DFT results

| crystal | symmetry | system | functional | remark | result |
|---|---|---|---|---|---|
| monoclinic InGaZnO4 (IGZO) | P2/m, no. 10 | In-site Hf paired with Zn-site Li, cations ordered, energetically most favourable configuration at each charge | HSEsol | not checked against measurements | lowest principal value of the force dipole tensor at defect charge q = 0 (positive when it dilates the crystal) -5.9 eV; P2 (q = 0), elastic dipole tensor eigenvalue with P1 ≤ P2 ≤ P3 (positive for expansion) -4.6 eV; largest principal value of the elastic dipole tensor in charge state 0 (positive for lattice expansion) -2.0 eV |
| m-hafnium oxide | - | N interstitial, lowest-energy structure taken separately for each charge | DD-r2SCAN | not checked against measurements | P_min (q = +3, EF at VBM), lowest principal value of the elastic dipole tensor Pij (P > 0 for expansion) 3.7 eV; intermediate principal value of the elastic dipole tensor (positive = expansive) for charge state +3, Fermi level at the VBM 11.0 eV; largest principal elastic dipole component, q = +3, Fermi level referenced to and set at the VBM (positive sign for lattice dilation) 17.9 eV |
| beta-gallium oxide | C2/m, no. 12 | interstitial O paired with interstitial O, lowest-energy structure taken separately for each charge | r2SCAN | not checked against measurements | P_min (q = +2, EF at VBM), lowest principal value of the elastic dipole tensor Pij (P > 0 for expansion) 12.5 eV; intermediate principal value of the elastic dipole tensor (positive = expansive) for charge state +2, Fermi level at the VBM 17.7 eV; largest principal elastic dipole component, q = +2, Fermi level referenced to and set at the VBM (positive sign for lattice dilation) 25.4 eV |
| β-silicon nitride | - | Si-site Ta, lowest-energy structure taken separately for each charge | HSE06 | the spin is unsure; not checked against measurements | P_min (q = -1, EF at VBM), lowest principal value of the elastic dipole tensor Pij (P > 0 for expansion) 9.5 eV; intermediate principal value of the elastic dipole tensor (positive = expansive) for charge state -1, Fermi level at the VBM 22.9 eV; largest principal elastic dipole component, q = -1, Fermi level referenced to and set at the VBM (positive sign for lattice dilation) 23.3 eV |
| wurtzite aluminum nitride | P63mc, no. 186 | Al-site Zr, lowest-energy structure taken separately for each charge | r2SCAN | not checked against measurements | P_min (q = -1, EF at VBM), lowest principal value of the elastic dipole tensor Pij (P > 0 for expansion) 3.5 eV; intermediate principal value of the elastic dipole tensor (positive = expansive) for charge state -1, Fermi level at the VBM 21.0 eV; largest principal elastic dipole component, q = -1, Fermi level referenced to and set at the VBM (positive sign for lattice dilation) 21.0 eV |
| 3C-silicon carbide | - | C-site B, lowest-energy structure taken separately for each charge | DD-r2SCAN | the spin is unsure; not checked against measurements | P_min (q = +1, EF at VBM), lowest principal value of the elastic dipole tensor Pij (P > 0 for expansion) 3.9 eV; intermediate principal value of the elastic dipole tensor (positive = expansive) for charge state +1, Fermi level at the VBM 3.9 eV; largest principal elastic dipole component, q = +1, Fermi level referenced to and set at the VBM (positive sign for lattice dilation) 12.9 eV |
| α-quartz silica | P3221, no. 154 | Si-site As, lowest-energy structure taken separately for each charge | HSE06 | not checked against measurements | P_min (q = -1, EF at VBM), lowest principal value of the elastic dipole tensor Pij (P > 0 for expansion) 1.1 eV; intermediate principal value of the elastic dipole tensor (positive = expansive) for charge state -1, Fermi level at the VBM 4.0 eV; largest principal elastic dipole component, q = -1, Fermi level referenced to and set at the VBM (positive sign for lattice dilation) 7.8 eV |
| diamond cubic silicon | Fd-3m, no. 227 | vacancy, lowest-energy structure taken separately for each charge | r2SCAN | - | P_min (q = +1, EF at VBM), lowest principal value of the elastic dipole tensor Pij (P > 0 for expansion) -7.9 eV; intermediate principal value of the elastic dipole tensor (positive = expansive) for charge state +1, Fermi level at the VBM -7.9 eV; largest principal elastic dipole component, q = +1, Fermi level referenced to and set at the VBM (positive sign for lattice dilation) 1.4 eV |
| wurtzite gallium nitride | P63mc, no. 186 | N-site O paired with a Ga vacancy, lowest-energy structure taken separately for each charge | DD-r2SCAN | not checked against measurements | P_min (q = -2, EF at VBM), lowest principal value of the elastic dipole tensor Pij (P > 0 for expansion) 1.3 eV; intermediate principal value of the elastic dipole tensor (positive = expansive) for charge state -2, Fermi level at the VBM 2.6 eV; largest principal elastic dipole component, q = -2, Fermi level referenced to and set at the VBM (positive sign for lattice dilation) 5.3 eV |
| θ-alumina | - | H interstitial, lowest-energy structure taken separately for each charge | r2SCAN | not checked against measurements | P_min (q = -1, EF at VBM), lowest principal value of the elastic dipole tensor Pij (P > 0 for expansion) 2.2 eV; intermediate principal value of the elastic dipole tensor (positive = expansive) for charge state -1, Fermi level at the VBM 6.8 eV; largest principal elastic dipole component, q = -1, Fermi level referenced to and set at the VBM (positive sign for lattice dilation) 12.5 eV |
| MgO | Fm-3m | Ti on Mg's site next to a vacancy of Mg, in the lowest form on its migration path | HSE06 | not checked against measurements | lowest principal value of the force dipole tensor at defect charge q = 0 (positive when it dilates the crystal) -0.5 eV; P2 (q = 0), elastic dipole tensor eigenvalue with P1 ≤ P2 ≤ P3 (positive for expansion) 1.1 eV; largest principal value of the elastic dipole tensor in charge state 0 (positive for lattice expansion) 2.2 eV |